Simulation summary

- bare InP(110), surface In atom (bonded to 3 P, and to F of the adsorbate; 0.3 Å below the adsorbate-free surface's top heavy atom) beside reacted ClF3 (split into Cl (on In and P), 2 × F (on In) and F (on P)), coverage 0.68 per nm²: HSE06 ΔSCF on r2SCAN+rVV10 geometries (remark: its lab check passed, but had no case like this; its calibration, in a metal, may not carry over; other products may be lower) In 3d5/2 core ionization energy (relative to the vacuum level of the surface with no adsorbate, calibrated using one experimental peak) 449.36 eV
- hydroxylated bixbyite In$_{2}$O$_{3}$(111) substrate with 3.4 × 10¹⁴ bridging OH groups/cm², surface In atom (bonded to 6 O; 1.7 Å below the adsorbate-free surface's top heavy atom) beside reacted acetylacetone (enol) (split into C5H7O2 (on In) and H (on O)), coverage 0.56 per nm²: HSE06 ΔSCF on r2SCAN+rVV10 geometries (remark: its calibration, in a metal, may not carry over; other products may be lower) In 3d5/2 core ionization energy (relative to the vacuum level of the surface with no adsorbate, calibrated using one experimental peak) 448.55 eV